## MoGaB4 (Immm, #71)
HSE06 results
lowest zone-centre optic mode frequency (negative when imaginary): 43.46 cm⁻¹